First-principles data

Crystal & Space group & System & Functional & Remark & Result \\
\hline
Zn₅Ag₄ & I4/mmm, No. 139 & (100) facet, d_slab = 16.5 Å & GGA-PBEsol & - & N(E) within ~0.2 eV of EF 0.301 states/eV per atom \\
VCoS₃ & P2₁/m, No. 11 & (100) facet, d_slab = 17.5 Å & r2SCAN+rVV10 & doubtful: the average over energy may be far from the value at the Fermi level itself, and can even change the other way & N(E) within ~0.2 eV of EF 0.540 states/eV per atom \\
MgTi2Ir2 & - & (101) film, about 11 Å thick (on the ordered crystal's own axes), with Rh for the outermost Ir & optB88-vdW & - & N(E) within ~0.2 eV of EF 0.758 states/eV per atom \\
WTa₅ & Cmmm, No. 65 & (010) facet, d_slab = 13.9 Å & BEEF-vdW & - & N(E) within ~0.2 eV of EF 1.243 states/eV per atom \\
IrSrGe₃ & I4mm, No. 107 & (100) facet, d_slab = 13.3 Å & r²SCAN & - & N(E) within ~0.2 eV of EF 0.415 states/eV per atom \\
NiCo₂Ir & - & (112̄0)-oriented slab, ~8 Å thick, outermost Co replaced by Pt & HISS & - & N(E) within ~0.2 eV of EF 0.242 states/eV per atom; electron spin polarization in an energy window around EF 11.81 %; maximum spin magnetic moment on a single atom 2.349 μ_B \\
Co₂C & Pnnm, No. 58 & (110) facet, d_slab = 6.1 Å & GGA-PBEsol & - & N(E) within ~0.2 eV of EF 1.140 states/eV per atom; electron spin polarization in an energy window around EF -54.07 %; maximum spin magnetic moment on a single atom 1.015 μ_B \\
RuLaGe₃ & I4mm, No. 107 & (100) facet, d_slab = 4.4 Å & r2SCAN+SOC & - & N(E) within ~0.2 eV of EF 0.511 states/eV per atom \\
Cu₂Pt & - & (001)-oriented slab, ~11 Å thick, outermost Cu replaced by Ag & vdW-DF-cx & doubtful & N(E) within ~0.2 eV of EF 0.461 states/eV per atom \\
HfNiP & P63/mmc & - & GGA-PBEsol & - & N(E) within ~0.2 eV of EF 0.531 states/eV per atom \\
InTa₃ & P4/mmm, No. 123 & (110) facet, d_slab = 9.6 Å & r²SCAN & - & N(E) within ~0.2 eV of EF 0.765 states/eV per atom \\
In₃IrCa₃Ge₂ & P6̄2m, No. 189 & (101̄0) facet, d_slab = 6.3 Å & r2SCAN+SOC & - & N(E) within ~0.2 eV of EF 0.754 states/eV per atom \\